Calculated properties

Q: What does DFT-PBEsol give for ordered CuAl0.5In0.5Se2 (I-4)?
A: The vt (polycrystal) is 2.178 km/s and the Debye temperature from elastic wave velocities is 257.0 K.

Q: What does PET-OMat-S (machine-learned potential) give for ordered Sr2MgSb0.5As1.5 (Cm)?
A: The vt (polycrystal) is 2.394 km/s and the Debye temperature from elastic wave velocities is 252.5 K.

Q: What does DFT (LDA) give for ordered Cs0.25Rb0.5K0.25I (Cmmm)?
A: The vt (polycrystal) is 1.360 km/s and the Debye temperature from elastic wave velocities is 128.4 K.

Task: estimate the Stillinger-Weber (force field) result for Zn5Se3STe (Cm).
Answer: vt (polycrystal) 2.502 km/s and Debye temperature from elastic wave velocities 291.4 K

Q: What does DFT-PBEsol give for Cu2Al2SeSTe2 (C2)?
A: The vt (polycrystal) is 2.379 km/s and the Debye temperature from elastic wave velocities is 278.7 K.

Task: estimate the PET-OMat-S (machine-learned potential) result for TiNb3Cu2Al6 (R3m).
Answer: vt (polycrystal) 4.249 km/s and Debye temperature from elastic wave velocities 562.7 K

Task: estimate the PET-OMAD-S (machine-learned potential) result for wurtzite GeC (P63mc).
Answer: vt (polycrystal) 5.062 km/s and Debye temperature from elastic wave velocities 726.4 K

Q: What does PET-OMat-S (machine-learned potential) give for Hf6Al3C2N (C2/m)?
A: The vt (polycrystal) is 2.870 km/s and the Debye temperature from elastic wave velocities is 373.0 K.

Q: What does DFT-PBEsol give for Zr4FePd (P4/mmm)?
A: The vt (polycrystal) is 2.261 km/s and the Debye temperature from elastic wave velocities is 286.9 K.

Q: What does DFT (LDA) give for YTi2AlC (P4/mmm)?
A: The vt (polycrystal) is 4.486 km/s and the Debye temperature from elastic wave velocities is 580.7 K.

Q: What does MACE-MPA-0 (machine-learned potential) give for Nb6C2ON3 (Cm) (remark: doubtful: it relaxed to a cell whose proportions differ from the given one's by over 8%)?
A: The vt (polycrystal) is 3.098 km/s and the Debye temperature from elastic wave velocities is 457.0 K.

Q: What does DFT-PBEsol give for AlNO4 (P21)?
A: The vt (polycrystal) is 3.004 km/s and the Debye temperature from elastic wave velocities is 447.4 K.

Task: estimate the PET-OMat-S (machine-learned potential) result for Mg2Hg4Te5Se (Cm).
Answer: vt (polycrystal) 1.477 km/s and Debye temperature from elastic wave velocities 150.9 K

Task: estimate the DFT-PBEsol result for ordered Cd0.25Zn0.25Hg0.5S0.25Te0.75 (Amm2).
Answer: vt (polycrystal) 1.541 km/s and Debye temperature from elastic wave velocities 165.5 K

Task: estimate the SevenNet-0 (machine-learned potential) result for Mg4CuAg3Al4 (P2/m).
Answer: vt (polycrystal) 2.163 km/s and Debye temperature from elastic wave velocities 277.2 K

Q: What does DFT-PBEsol give for ScSbO4 (Cmmm)?
A: The vt (polycrystal) is 4.142 km/s and the Debye temperature from elastic wave velocities is 602.0 K.

Q: What does DFT-PBEsol give for B5PAs3Sb (R3m)?
A: The vt (polycrystal) is 4.844 km/s and the Debye temperature from elastic wave velocities is 658.0 K.

Task: estimate the DFT-PBEsol result for ordered CuGaS0.5Se1.5 (C2).
Answer: vt (polycrystal) 2.457 km/s and Debye temperature from elastic wave velocities 298.3 K

Q: What does DFT-PBEsol give for LiSrAs (P6_3/mmc)?
A: The vt (polycrystal) is 2.966 km/s and the Debye temperature from elastic wave velocities is 341.2 K.

Q: What does DFT-PBEsol give for InMnVH6 (P312)?
A: The vt (polycrystal) is 1.771 km/s and the Debye temperature from elastic wave velocities is 277.0 K.

Task: estimate the Hartree-Fock result for K2Li4BiAs (Pmm2).
Answer: vt (polycrystal) 1.929 km/s and Debye temperature from elastic wave velocities 208.2 K

Q: What does SOGGA give for Ca4Te3O (Pm-3m)?
A: The vt (polycrystal) is 2.618 km/s and the Debye temperature from elastic wave velocities is 285.6 K.

Task: estimate the DFT-PBEsol result for LuYTl2Te3S (Pm).
Answer: vt (polycrystal) 1.714 km/s and Debye temperature from elastic wave velocities 180.8 K

Q: What does DFT-PBEsol give for MgMn2P2 (P-3m1)?
A: The vt (polycrystal) is 3.017 km/s and the Debye temperature from elastic wave velocities is 414.2 K.

Q: What does DFT-PBEsol give for Hg2Mg2STe2Se (Amm2)?
A: The vt (polycrystal) is 1.529 km/s and the Debye temperature from elastic wave velocities is 165.9 K.

Task: estimate the MACE-MPA-0 (machine-learned potential) result for Cd3Hg3S2Se4 (P1).
Answer: vt (polycrystal) 1.449 km/s and Debye temperature from elastic wave velocities 157.5 K

Task: estimate the DFT-PBEsol result for ZnFeP2O7 (P1).
Answer: vt (polycrystal) 3.203 km/s and Debye temperature from elastic wave velocities 474.6 K

Q: What does DFT-PBEsol give for CdSb2 (Pna21)?
A: The vt (polycrystal) is 1.676 km/s and the Debye temperature from elastic wave velocities is 170.8 K.

Q: What does HSEsol give for BaCa2S3 (Immm)?
A: The vt (polycrystal) is 3.188 km/s and the Debye temperature from elastic wave velocities is 356.7 K.

Task: estimate the DFT-PBEsol result for Mg2Zn4SeS4Te (P3).
Answer: vt (polycrystal) 2.426 km/s and Debye temperature from elastic wave velocities 288.4 K

Task: estimate the DFT-PBEsol result for GaAlN2 (P3m1).
Answer: vt (polycrystal) 4.868 km/s and Debye temperature from elastic wave velocities 725.5 K

Task: estimate the DFT-PBEsol result for La2NbVO8 (I-4m2).
Answer: vt (polycrystal) 2.644 km/s and Debye temperature from elastic wave velocities 355.2 K